Task: estimate the r²SCAN result for bcc Mo symmetric tilt Σ9 (221)/[1-10] GB with Mg solute (lowest-energy site, one solute atom per 0.89 nm²).
Answer: shortest Mg-Mo distance from the solute 2.81 Å, Bader charge of the Mg solute 1.57 e and Voronoi volume of the Mg solute 19.7 Å³